compound; system; theory; remark; result
Mg and Ta co-doped wurtzite AlN (16.7% and 8.33% of cation sites, respectively); (0001) film at -1% biaxial strain, one quasi-random Al36Mg8Ta4N48 cell, uniform polarization reversal through the layered hexagonal structure; r2SCAN+rVV10; not checked against measurements; "polarization reversal barrier 393.5 meV per formula unit; E_reversed − E_initial (dopants fixed in place) 6.6 meV per formula unit; Ps = ΔP/2 along the c axis 132.4 μC/cm²"
amorphous In-Ga-Zn-O (In:Ga:Zn = 1:1:4); "Zn atom (bonded to 4 O; to 5 O without the defect; 3.95 Å from the defect) at an O vacancy holding two H (charge 0; as two H on metals; the missing O was bonded to 2 Ga and 1 Zn; nearest metals Zn at 1.9 Å, Ga at 1.9 Å, Ga at 2.1 Å, Ga at 3.0 Å and Ga at 3.1 Å)"; HSE06 on r2SCAN geometries; "such values missed their lab check; a learned potential made the glass; includes a lasting rearrangement of the glass"; nuclear quadrupole coupling constant C_Q of ⁶⁷Zn -30.2 MHz
gaseous PtOCl2; name: dichlorooxoplatinum; PBE0-D3(BJ)//ωB97X-D3(BJ); "the singlet is spin-contaminated, so the true gap may differ much; a ground state's spin is unsure"; electronic energy of the singlet state with respect to the triplet state 0.09 eV
the aqueous cleavage of the Si-Si bond of Si(SiH3)(PH2)(OH)-SiH3 (a cluster model of silicon with phosphorus) by HF2⁻; 3 further explicit waters, etchant at 1 mol/L, an alternative to the lowest path found, associative path; DLPNO-CCSD(T)/CBS//B3LYP-D4 plus ωB97M-V/SMD solvation; this method missed its lab check; free energy of activation ΔG_act (25 °C, max. rise from reactants or any prior minimum) 81.4 kJ mol⁻¹